First-principles data

compound; space group; system; method; remark; result
TiSTe; R-3m; -; LDA; -; average DOS within approximately ±0.2 eV of the Fermi level 0.452 states/eV per atom
Ta-Mo compound Ta₃Mo₂; I4/mmm, no. 139; (110) facet, 9.1 Å thick; HSE06; -; average DOS within approximately ±0.2 eV of the Fermi level 0.614 states/eV per atom
Mo-Pt-Cu compound MoPt₅Cu₄; P4/mmm, no. 123; (110) facet, 7.8 Å thick; PBEsol; -; average DOS within approximately ±0.2 eV of the Fermi level 0.801 states/eV per atom
yttrium manganese iron silicide YMnFeSi₂; I4̄m2, no. 119; (100) facet, 3.8 Å thick; r²SCAN; -; "average DOS within approximately ±0.2 eV of the Fermi level 0.634 states/eV per atom; spin polarisation near the Fermi level -26.47 %; largest single-site spin moment (m_max) 3.545 μB"
Sr-Rh-Ga compound SrRh₂Ga₂; I4/mmm, no. 139; (100) facet, 8.6 Å thick; LDA; -; average DOS within approximately ±0.2 eV of the Fermi level 0.455 states/eV per atom
Pt-Sn compound Pt₂Sn₃; R3̄c, no. 167; -; r²SCAN; doubtful; average DOS within approximately ±0.2 eV of the Fermi level 0.321 states/eV per atom
ordered HfAs₀.₅P₀.₅(112̄0); P6₃/mmc, no. 194; 3.7 Å thick; PBEsol; -; average DOS within approximately ±0.2 eV of the Fermi level 0.494 states/eV per atom
Ca-Ir-Sn compound CaIr₂Sn₂; P4/nmm, no. 129; -; r²SCAN; -; average DOS within approximately ±0.2 eV of the Fermi level 0.436 states/eV per atom
Ti-Co-Cu compound Ti₆CoCu₅; Cmm2, no. 35; (010) facet, 19.4 Å thick; PBEsol; -; average DOS within approximately ±0.2 eV of the Fermi level 0.691 states/eV per atom
potassium manganese telluride KMnTe₂; I4̄m2, no. 119; (100) facet, 6.4 Å thick; r²SCAN; -; "average DOS within approximately ±0.2 eV of the Fermi level 0.291 states/eV per atom; largest single-site spin moment (m_max) 4.419 μB"
SrMg2Rh; Cmcm; (001) surface, 8.0 Å film; SOGGA; -; average DOS within approximately ±0.2 eV of the Fermi level 0.564 states/eV per atom
Ir-Pt compound Ir₃Pt; I4/mmm, no. 139; (100) facet, 3.8 Å thick; vdW-DF2; -; average DOS within approximately ±0.2 eV of the Fermi level 1.880 states/eV per atom
Zr-Ag-Al compound Zr₂AgAl; I4/mmm, no. 139; -; PBEsol; -; "average DOS within approximately ±0.2 eV of the Fermi level 0.935 states/eV per atom; mean Fermi velocity ⟨vF⟩ 4.030 10⁵ m/s"
tantalum tungsten titanium carbide Ta₂WTiC₄; I4̄m2, no. 119; (100) facet, 8.8 Å thick; PBEsol; doubtful; average DOS within approximately ±0.2 eV of the Fermi level 0.406 states/eV per atom
Ti₃C₂O(010); C2/m, no. 12; 9.1 Å thick; r2SCAN+D3(BJ)-ATM; -; average DOS within approximately ±0.2 eV of the Fermi level 0.458 states/eV per atom
MgNi2In; P63/mmc; (10-10) surface, 7.4 Å film; r²SCAN; doubtful; average DOS within approximately ±0.2 eV of the Fermi level 0.666 states/eV per atom
Sc3Pt2Sn3; P-62m; (10-10) surface, 6.4 Å film; HISS; -; average DOS within approximately ±0.2 eV of the Fermi level 0.448 states/eV per atom
VPd3; P63/mmc; (0001) surface, 6.6 Å film; PBEsol; -; "average DOS within approximately ±0.2 eV of the Fermi level 0.805 states/eV per atom; spin polarisation near the Fermi level 58.40 %; largest single-site spin moment (m_max) 0.919 μB"
Mn2PtNi9; P-3m1; (0001) surface, 6.1 Å film; r²SCAN; -; "average DOS within approximately ±0.2 eV of the Fermi level 1.028 states/eV per atom; spin polarisation near the Fermi level -58.92 %; largest single-site spin moment (m_max) 3.962 μB"
Cu-Zn-Al compound Cu₄ZnAl; C2/m, no. 12; (010) facet, 7.0 Å thick; PBEsol; doubtful; average DOS within approximately ±0.2 eV of the Fermi level 0.368 states/eV per atom
Sc3Sb2Te; C2/m; -; OFR2; -; average DOS within approximately ±0.2 eV of the Fermi level 0.398 states/eV per atom
yttrium indium tin carbide Y₄InSnC₂; P6̄m2, no. 187; (112̄0) facet, 7.1 Å thick; HSE06; doubtful; average DOS within approximately ±0.2 eV of the Fermi level 0.488 states/eV per atom
Mg2LaPt2; I4/mmm; (100) surface, 4.1 Å film; N12; doubtful; average DOS within approximately ±0.2 eV of the Fermi level 0.582 states/eV per atom
titanium vanadium germanide TiVGe; P4/nmm, no. 129; (101) facet, 9.5 Å thick; HSE06; -; average DOS within approximately ±0.2 eV of the Fermi level 0.624 states/eV per atom